Simulation summary

Formula; Symmetry; Theory; Mean interatomic distance between antimony and its 20 nearest neighbouring atoms [Å]
Y6BiSb2O6; Fmmm; r²SCAN; 3.723